Simulation summary

| Compound | Symmetry | System | experiment | Method | Remark | Result |
|---|---|---|---|---|---|---|
| Cd2HgZn5S8 | Cm | - | - | r2SCAN+SOC | - | calculated widest band gap in the vicinity of the Fermi level 1.740 eV; calculated ε(lowest unoccupied) − ε(highest occupied) 1.740 eV |
| H2MnO5Se | C2/c | - | - | HSE06 hybrid DFT | not the ground state | calculated widest band gap in the vicinity of the Fermi level 3.680 eV; calculated ε(lowest unoccupied) − ε(highest occupied) 3.680 eV; max. atomic spin moment m_s 4.423 μB |
| RbCdZrF7 | Cmcm | Bi substituting for Cd, 1 in 4 | - | DFT (PBEsol) | - | calculated widest band gap in the vicinity of the Fermi level 3.982 eV; calculated ε(lowest unoccupied) − ε(highest occupied) 0.861 eV |
| K3Na3Pt3SbTe5 | Cm | dopants close together | - | HSE06 hybrid DFT | - | calculated widest band gap in the vicinity of the Fermi level 0.935 eV; calculated ε(lowest unoccupied) − ε(highest occupied) 0.935 eV |
| F6FeY | - | two-dimensional (2D) nanosheet | - | HSE12 | - | calculated widest band gap in the vicinity of the Fermi level 6.082 eV; calculated ε(lowest unoccupied) − ε(highest occupied) 6.082 eV; max. atomic spin moment m_s 4.399 μB |
| Al3As4Ga3Sb2 | Pmm2 | - | - | HSE12 | - | calculated widest band gap in the vicinity of the Fermi level 1.438 eV; calculated ε(lowest unoccupied) − ε(highest occupied) 1.438 eV |
| cotunnite-type MnF2 | Pnma | neutral Li interstitial, 24-atom cell | undoped MnF2 (rutile, P42/mnm): band gap 9.0 eV | HSE06 hybrid DFT | not the ground state | calculated widest band gap in the vicinity of the Fermi level 2.856 eV; calculated ε(lowest unoccupied) − ε(highest occupied) 0.271 eV; total spin moment per cell 39 μB; max. atomic spin moment m_s 4.671 μB |
| F2MgMnO8P2V | P-1 | point defect v_O[0] (site 4 of 4), calculated in a cell of 30 atoms | - | vdW-DF-cx | doubtful | calculated widest band gap in the vicinity of the Fermi level 0.730 eV |